Simulation summary

* Cd3PbS4 [Pm-3m]: r2SCAN density 6.364 g/cc, mean nearest-neighbour distance 2.799 Å, lattice constant a 5.599 Å, average distance from the Pb site to its 3 nearest neighbors 2.799 Å
* K2AgF4 [C2/m]: PBE density 3.479 g/cc, mean nearest-neighbour distance 2.341 Å, lattice constant a 12.05 Å, lattice parameter b 3.581 Å, c-axis length 6.690 Å, β (conventional cell) 120.0 degrees
* Pb2STe [R-3m]: PBEsol density 8.134 g/cc, mean nearest-neighbour distance 3.033 Å, lattice constant a 4.362 Å, c-axis length 21.34 Å, average distance from the Pb site to its 6 nearest neighbors 3.087 Å
* L12 FePt3 [Pm-3m]: PBE (remark: not the ground state) density 17.83 g/cc, mean nearest-neighbour distance 2.764 Å, lattice constant a 3.908 Å, average distance from the Pt site to its 12 nearest neighbors 2.764 Å [observed: density 18.42 g/cm³ (isoferroplatinum, calculated from X-ray cell), a = 3.86 Å (L1_2 cubic)]
* TaCd2 [Cmmm]: PBEsol density 11.95 g/cc, mean nearest-neighbour distance 2.862 Å, lattice constant a 3.858 Å, lattice parameter b 13.11 Å, c-axis length 4.458 Å, average distance from the Cd site to its 12 nearest neighbors 3.003 Å
* Ba2ZrHfO6 [P4/mmm]: PBEsol density 7.362 g/cc, mean nearest-neighbour distance 2.249 Å, lattice constant a 4.164 Å, c-axis length 8.330 Å, average distance from the Hf site to its 6 nearest neighbors 2.077 Å
* KRbGe2O3 [R-3m]: LDA density 4.083 g/cc, mean nearest-neighbour distance 2.142 Å, lattice constant a 5.591 Å, c-axis length 14.32 Å, average distance from the Ge site to its 3 nearest neighbors 1.864 Å
* Sc4Al3N7 [R-3m], R-3m ordering, 43% unlike pairs: r2SCAN density 4.222 g/cc, mean nearest-neighbour distance 2.137 Å, lattice constant a 3.062 Å, c-axis length 52.15 Å
* rock-salt KCl: r2SCAN density 1.991 g/cc, mean nearest-neighbour distance 3.144 Å, lattice constant a 6.289 Å, average distance from the K site to its 6 nearest neighbors 3.144 Å [observed: density 1.99 g/cm³ (300 K), a = 6.278 Å (NaCl structure)]
* NbTaSi2 [P4/mmm]: r2SCAN density 8.103 g/cc, mean nearest-neighbour distance 2.566 Å, lattice constant a 3.628 Å, c-axis length 5.137 Å, average distance from the Nb site to its 6 nearest neighbors 2.567 Å
* HgBr [P63mc]: r2SCAN+D3(BJ) density 7.450 g/cc, mean nearest-neighbour distance 2.777 Å, lattice constant a 3.906 Å, c-axis length 9.465 Å, shortest Hg nearest-neighbor distance 2.777 Å [observed: HgBr (I4/mmm): density 7.51 g/cm³]
* ZrNb2N3 [P4/mmm]: r2SCAN density 7.900 g/cc, mean nearest-neighbour distance 2.211 Å, lattice constant a 3.157 Å, c-axis length 13.45 Å, average distance from the Zr site to its 6 nearest neighbors 2.239 Å
* SrSn2O3 [P4/nmm]: rev-vdW-DF2 density 4.828 g/cc, mean nearest-neighbour distance 2.264 Å, lattice constant a 3.968 Å, c-axis length 16.30 Å, average distance from the Sr site to its 4 nearest neighbors 2.332 Å
* SnSiO4 [P21/c]: PBE density 5.754 g/cc, mean nearest-neighbour distance 1.833 Å, lattice constant a 5.332 Å, lattice parameter b 4.599 Å, c-axis length 5.347 Å, β (conventional cell) 111.9 degrees
* MgCd2Zn2Se5 [C2/m]: PBE density 5.977 g/cc, mean nearest-neighbour distance 2.693 Å, lattice constant a 12.39 Å, lattice parameter b 5.585 Å, c-axis length 8.755 Å, β (conventional cell) 134.7 degrees
* WRe [Pm-3m]: PBEsol density 20.27 g/cc, mean nearest-neighbour distance 2.700 Å, lattice constant a 3.118 Å, average distance from the Re site to its 8 nearest neighbors 2.700 Å
* MgZnHf2O6 [R3]: PBEsol density 7.917 g/cc, mean nearest-neighbour distance 2.028 Å, lattice constant a 5.302 Å, c-axis length 14.02 Å, average distance from the Hf site to its 6 nearest neighbors 2.083 Å
* TaSbF [P3m1]: PBE+D3(BJ) density 9.777 g/cc, mean nearest-neighbour distance 2.493 Å, lattice constant a 3.036 Å, average distance from the Sb site to its 3 nearest neighbors 2.932 Å
* GaIn2BN4 [Cm]: PBE density 6.149 g/cc, mean nearest-neighbour distance 1.811 Å, lattice constant a 11.93 Å, lattice parameter b 3.313 Å, c-axis length 5.571 Å, β (conventional cell) 116.1 degrees
* W3SeO12 [Pmm2]: PBEsol density 6.388 g/cc, mean nearest-neighbour distance 1.775 Å, lattice constant a 5.207 Å, lattice parameter b 10.42 Å, c-axis length 3.941 Å, average distance from the Se site to its 5 nearest neighbors 1.739 Å
* ScB7N8 [Amm2]: rev-vdW-DF2 density 2.523 g/cc, mean nearest-neighbour distance 1.481 Å, lattice constant a 2.576 Å, lattice parameter b 12.68 Å, c-axis length 9.379 Å, average distance from the Sc site to its 3 nearest neighbors 1.877 Å
* SiGe5P8 [Pm]: PBE density 3.250 g/cc, mean nearest-neighbour distance 2.330 Å, lattice constant a 9.886 Å, lattice parameter b 3.803 Å, c-axis length 9.957 Å, β (conventional cell) 119.3 degrees
* TiVGe2Si2 [C2]: PBEsol density 5.949 g/cc, mean nearest-neighbour distance 2.529 Å, lattice constant a 4.768 Å, lattice parameter b 8.244 Å, c-axis length 4.882 Å, β (conventional cell) 119.1 degrees
* PtCuGa [F-43m]: PBEsol density 11.79 g/cc, mean nearest-neighbour distance 2.467 Å, lattice constant a 5.697 Å, average distance from the Ga site to its 4 nearest neighbors 2.467 Å
* HfTiO4 [P-4m2]: PBEsol density 7.788 g/cc, mean nearest-neighbour distance 1.977 Å, lattice constant a 3.470 Å, c-axis length 5.141 Å, average distance from the Ti site to its 4 nearest neighbors 1.950 Å [observed: HfTiO4 (Pbcn): density 7.21 g/cm³]
* InGaBN3 [I4mm]: PBE density 6.270 g/cc, mean nearest-neighbour distance 1.841 Å, lattice constant a 2.906 Å, c-axis length 14.89 Å, average distance from the B site to its 5 nearest neighbors 1.982 Å
* Ga3AlN4 [P-43m], +1% biaxial strain in the (110) plane: LDA density 5.490 g/cc, mean nearest-neighbour distance 1.909 Å, minimum first-shell coordination distance d_min of Ga 1.937 Å, maximum distance from Ga to its first-shell neighbors 1.946 Å, strain component in the direction normal to (110) -0.541 %
* GeSb2S4 [I-4m2]: r2SCAN+rVV10 density 4.636 g/cc, mean nearest-neighbour distance 2.691 Å, lattice constant a 5.439 Å, c-axis length 10.76 Å, shortest Ge nearest-neighbor distance 2.669 Å
* PbCaTiSnO6 [F-43m]: PBEsol density 6.781 g/cc, mean nearest-neighbour distance 2.118 Å, lattice constant a 7.934 Å, average distance from the Ti site to its 6 nearest neighbors 1.933 Å
* Ta3Al3C5 [P63/mmc]: r2SCAN density 9.297 g/cc, mean nearest-neighbour distance 2.083 Å, lattice constant a 3.251 Å, c-axis length 26.69 Å, average distance from the Ta site to its 6 nearest neighbors 2.296 Å
* rock-salt GeS [Fm-3m]: PBEsol density 4.590 g/cc, mean nearest-neighbour distance 2.665 Å, lattice constant a 5.331 Å, average distance from the S site to its 6 nearest neighbors 2.665 Å [observed: GeS (amorphous): density 3.31 g/cm³ (freshly precipitated powder)]
* EuMg2Sb2 [P-3m1], under 6 GPa: PBE density 5.613 g/cc, mean nearest-neighbour distance 2.862 Å, average distance from the Mg site to its 7 nearest neighbors 3.000 Å